Calculated properties

[r2SCAN meta-GGA] a-InGaZnO4 (cooling rate 270 K/ps), O atom (bonded to 2 In and 1 Ga; to 3 In without the defect; 3.06 Å from the defect) at an O vacancy holding one H (charge -1; as H on metal; the missing O was bonded to 2 In, 1 Ga and 1 Zn; nearest metals Ga at 1.8 Å, Zn at 1.9 Å, In at 2.3 Å, In at 3.5 Å and In at 3.6 Å) (remark: not checked against measurements; a learned potential made the glass; metals trap two of the electrons, and in HSE06 such forms are almost never as stable as charge +1; includes a lasting rearrangement of the glass; without the cell's charged background, about 0.2 eV higher per unit of positive charge; with the core hole its sign may differ): initial-state O 1s binding-energy shift (relative to its element's mean in the defect-free film) = -0.57 eV, initial-state O 1s binding-energy shift (relative to the same atom without the defect) = -0.17 eV